Computed values

tetragonal scandium indium nitride ScInN2 (space group P4/mmm, No. 123), +0.75% uniaxial strain along [001]
functional: DFT-PBEsol
mean lateral strain ε_lat: -0.201 %

trigonal CdNSbSi (space group P3m1, No. 156), -0.75% uniaxial strain along [1-100]
functional: DFT-PBE
mean lateral strain ε_lat: 0.185 %

rhombohedral lanthanum platinum silicide LaPt2Si (space group R-3m, No. 166), +2% uniaxial strain along [11-20]
functional: DFT-PBEsol
mean lateral strain ε_lat: -0.701 %